formula  case  method  remark  result
Ge(100)-(2×1), with one H on each dimer atom  reaction Ge-H* + Zr(NMe2)4 → Ge-NMe2* + ZrH(NMe2)3 (ligand's swap with surface hydrogen), 1.28 nm² cell  transition-state theory on r2SCAN+rVV10  not checked against measurements; the products lie above the transition state  log10 of the rate constant in s⁻¹ from the adsorbed state at 100 °C 2.4; log10 of the rate constant in s⁻¹ from the adsorbed state at 200 °C 4.3; log10 of the rate constant in s⁻¹ from the adsorbed state at 300 °C 5.6; log10 of the rate constant in s⁻¹ from the adsorbed state at 400 °C 6.5
β-Si₃N₄(0001) terminated with 6.0 NH₂ and 6.0 NH groups per nm²  reaction N-Ti(NH2)2(NMe2)* + NH3 → N-Ti(NH2)3* + HNMe2 (co-reactant's ligand exchange; following N-H* + Ti(NMe2)4 → N-Ti(NMe2)3* + HNMe2 and then N-Ti(NMe2)3* + NH3 → N-Ti(NH2)(NMe2)2* + HNMe2 and then N-Ti(NH2)(NMe2)2* + NH3 → N-Ti(NH2)2(NMe2)* + HNMe2; the grafted Ti is bonded to one NH of the surface), cell area 1.50 nm²  transition-state theory on HSE06-D3(BJ)//r2SCAN+rVV10  r2SCAN+rVV10 missed its lab check on barriers  log10 of the rate constant (s⁻¹) for reaction from the adsorbed state at 300 °C 5.5; log10 of the rate constant (s⁻¹) for reaction from the adsorbed state at 400 °C 6.6
(101) surface of α-cristobalite SiO₂ with 4.9 Q³ silanols per nm²  reaction O-H* + SnEt4 → O-SnEt3* + C2H6 (first ligand exchange), cell area 1.63 nm²  transition-state theory on rev-vdW-DF2//r2SCAN+rVV10  r2SCAN+rVV10 missed its lab check on barriers  log10 of the rate constant (s⁻¹) for reaction from the adsorbed state at 100 °C 1.9; log10 of the rate constant (s⁻¹) for reaction from the adsorbed state at 200 °C 4.1; log10 of the rate constant (s⁻¹) for reaction from the adsorbed state at 300 °C 5.6; log10 of the rate constant (s⁻¹) for reaction from the adsorbed state at 400 °C 6.6
H:Si(111) surface  reaction SnCl2(g) + H* → SnHCl2* (insertion in a surface bond) at a surface Si atom, cell area 1.15 nm²  transition-state theory on HSE06-D3(BJ)//r2SCAN+rVV10 with a CCSD(T) cluster correction  not checked against measurements  log10 of the rate constant (s⁻¹) for reaction from the adsorbed state at 800 °C 5.0; log10 of the rate constant (s⁻¹) for reaction from the adsorbed state at 1000 °C 6.2
α-Al₂O₃(0001), hydroxylated, 15.3 bridging OH groups/nm²  reaction O-H* + VO(OiPr)3 → O-VO(OiPr)2* + iPrOH (first ligand exchange), 1.37 nm² supercell  transition-state theory on ωB97M-V//r2SCAN+rVV10  r2SCAN+rVV10 missed its lab check on barriers  log10 of the rate constant in s⁻¹ from the adsorbed state at 100 °C -4.1; log10 of the rate constant in s⁻¹ from the adsorbed state at 200 °C -0.6; log10 of the rate constant in s⁻¹ from the adsorbed state at 300 °C 1.6; log10 of the rate constant in s⁻¹ from the adsorbed state at 400 °C 3.2
fivefold-coordinated site on the α-AlF₃ (011̄2) surface  ligand transfer F* + Zn(C2H5)2 → C2H5* + ZnF(C2H5), which hands C2H5 to a top Al atom (originally bonded to 5 F), 1.92 nm² supercell  transition-state theory on HSE06-D3(BJ)//r2SCAN+rVV10  r2SCAN+rVV10 missed its lab check on barriers; a lower path may exist; the products lie above the transition state  log10 of the rate constant (s⁻¹) from the adsorbed state at 150 °C 4.3; log10 of the rate constant (s⁻¹) from the adsorbed state at 250 °C 5.8; log10 of the rate constant (s⁻¹) from the adsorbed state at 350 °C 6.9
clean (001) surface of GaAs in the c(4×4)α reconstruction  reaction GaCl3(g) → GaCl2* + Cl* (dissociative adsorption; GaCl2 goes to the As atom and Cl to the Ga atom) at the two atoms of one dimer (bare Ga and bare As), dimer located midway along its block, lateral cell area 1.28 nm²  transition-state theory on RPBE//r2SCAN+rVV10  r2SCAN+rVV10 missed its lab check on barriers  log10 of the rate constant in s⁻¹ from the adsorbed state at 400 °C 10.2; log10 of the rate constant in s⁻¹ from the adsorbed state at 550 °C 10.6; log10 of the rate constant in s⁻¹ from the adsorbed state at 700 °C 10.9
otherwise uncovered (110) surface of GaP  reaction PHC(CH3)3* → PH* + H* + CH2C(CH3)2(g) (β-hydride elimination; the group's β H atom goes to a surface P atom that is bonded to its site) at two bonded surface atoms (Ga-PHC(CH3)3 and P-H), 1.25 nm² supercell  transition-state theory on r2SCAN+rVV10  not checked against measurements  log10 of k in 1/s for the activated step at a temperature of 400 °C -4.8; log10 of k in 1/s for the activated step at a temperature of 550 °C -1.5; log10 of k in 1/s for the activated step at a temperature of 700 °C 0.8
adsorbate-free Re(0001)  reaction N2H4 → NHNH2* + H* (dissociative adsorption), 1.05 nm² supercell  transition-state theory on r2SCAN+rVV10  this method missed its lab check on barriers  log10 of the rate constant in s⁻¹ from the adsorbed state at 100 °C 4.5; log10 of the rate constant in s⁻¹ from the adsorbed state at 200 °C 6.3; log10 of the rate constant in s⁻¹ from the adsorbed state at 300 °C 7.6; log10 of the rate constant in s⁻¹ from the adsorbed state at 400 °C 8.4
bare silicon (001) wafer surface, 2×1 reconstructed  reaction Ge2H6(g) → Ge2H5* + H* (dissociative adsorption) at neighbouring atoms of two dimers in one row (bare Ge and bare Ge), 2.36 nm² supercell  transition-state theory on r2SCAN+rVV10  this method missed its lab check on barriers  log10 of the rate constant in s⁻¹ from the adsorbed state at 800 °C 9.9; log10 of the rate constant in s⁻¹ from the adsorbed state at 1000 °C 10.1
otherwise clean InP(111)A-2×2  reaction C2H5* → H* + C2H4(g) (β-hydride elimination; the group's β H atom goes to a surface P atom that is bonded to its site) at two bonded surface atoms (In-C2H5 and bare P), 1.80 nm² supercell  transition-state theory on r2SCAN+rVV10  not checked against measurements  log10 of k in 1/s for the activated step at a temperature of 400 °C 4.8; log10 of k in 1/s for the activated step at a temperature of 550 °C 6.3; log10 of k in 1/s for the activated step at a temperature of 700 °C 7.3
otherwise uncovered (101̄0) surface of AlN  reaction Ga(CH3)2* → GaCH3* + CH3* (decomposition of an adsorbed fragment; the group's CH3 moves to a surface Al atom that is three or more bonds from its site, and its Ga atom bonds to a surface N atom that is two bonds from its site) at two bonded surface atoms (Al-H and N-Ga(CH3)2), 1.23 nm² supercell  transition-state theory on ωB97M-V//r2SCAN+rVV10  r2SCAN+rVV10 missed its lab check on barriers  log10 of k in 1/s for the activated step at a temperature of 1100 °C 11.4; log10 of k in 1/s for the activated step at a temperature of 1350 °C 11.5; log10 of k in 1/s for the activated step at a temperature of 1600 °C 11.6